DFT results

KYTe2 (potassium yttrium telluride) (No. 166) (start: r²SCAN) was studied in G₀W₀@r2SCAN, where its least direct gap by G0W0 from r2SCAN equals 3.65 eV and its excess of the least direct gap over the band gap by G0W0 from r2SCAN equals 1.02 eV.